- InSnBr3 in R-3, (0001) surface, 14.2 Å film: WC (remark: doubtful: it includes the strain energy of another functional's geometry) surface formation energy 0.12 J/m²
- CuPt$_{4}$CoW$_{2}$ in P4/mmm, point defect W$_{Cu}$ (q = 0), supercell size: 32 atoms: r2SCAN mean density of states in a window of roughly ±0.4 eV centred on E$_{F}$ 0.938 states/eV per atom, total spin moment per cell 0.000 μ_B, maximum site-projected spin moment 1.913 μ_B
- L12 InPt$_{3}$ in Pm$\bar{3}$m, point defect Au$_{Pt}$, 1 out of 24: PBEsol mean density of states in a window of roughly ±0.4 eV centred on E$_{F}$ 0.667 states/eV per atom
- (110) Mo$_{4}$BSi surface in P4/mcc, 8.1 Å thick: HSE12s (remark: doubtful: it includes the strain energy of another functional's geometry) surface formation energy 3.05 J/m²
- NaAlSe2 in I-42d: MVS electron effective mass m* 0.27 m0
- (010) AlGaSc$_{3}$N$_{5}$ surface in Imm2, 4.4 Å thick: HSE06 theoretical lowest direct bandgap 2.334 eV
- (001) Cu$_{5}$Pt$_{4}$Co surface in P$\bar{1}$, 11.3 Å thick: PBEsol total magnetic moment per atom 0.27 μB per atom
- Bi$_{2}$SbTe in R$\bar{3}$m: HSEsol mean density of states in a window of roughly ±0.2 eV centred on E$_{F}$ 0.584 states/eV per atom, Fermi velocity averaged over the Fermi surface 10.97 10⁵ m/s
- GaZnMn$_{4}$C$_{2}$ in P$\bar{6}$m2, point defect Mn$_{Ga}$ (q = 0), relative to the pure elements, supercell of 32 atoms: rev-vdW-DF2 (remark: doubtful: it includes the strain energy of another functional's geometry) defect formation enthalpy ΔH$_{f}$ 1.24 eV
- U$_{2}$RbKO$_{6}$ in Fm$\bar{3}$m, point defect V$_{Rb}$ (q = 0), supercell size: 40 atoms: HSEsol theoretical energy separation between the highest filled and lowest empty states 0.000 eV, total spin moment per cell 7 μ_B, maximum site-projected spin moment 0.761 μ_B
- GaMnGe in P4/nmm, point defect Si$_{Ga}$, 1 out of 8: PBEsol mean density of states in a window of roughly ±0.4 eV centred on E$_{F}$ 0.576 states/eV per atom, electron spin polarization in an energy window around E$_{F}$ -44.62 %, total spin moment per cell 11.26 μ_B, maximum site-projected spin moment 1.849 μ_B
- NiIr$_{9}$Ru$_{2}$ in P4/mmm, point defect Ni$_{Ru}$ (q = 0), supercell size: 48 atoms: MS-PBEl mean density of states in a window of roughly ±0.4 eV centred on E$_{F}$ 1.009 states/eV per atom
- AuI in Fddd, point defect Br$_{I}$, 1 out of 16: rVV10 substitution energy -0.02 eV
- SnCuAuAg, film, in (010) orientation,, approximately 9 Å thick, indexed in the ordered unit cell, with Ni on the outermost Ag sites: r2SCAN mean density of states in a window of roughly ±0.2 eV centred on E$_{F}$ 0.415 states/eV per atom
- Sn$_{2}$Ca in R$\bar{3}$m, point defect Cd$_{Sn}$ (6-fold site), 1 out of 16: rev-vdW-DF2 mean density of states in a window of roughly ±0.4 eV centred on E$_{F}$ 0.214 states/eV per atom
- Sc$_{3}$Te$_{4}$ in P$\bar{1}$, point defect P$_{Te}$ (4-fold site), 1 out of 20: r2SCAN a 4.125 angstrom, lattice parameter b 7.222 angstrom, c-axis lattice parameter 7.923 angstrom, average bond length at the dopant site (4 nearest neighbors) 2.583 angstrom, relative variation of the volume per atom -0.816 %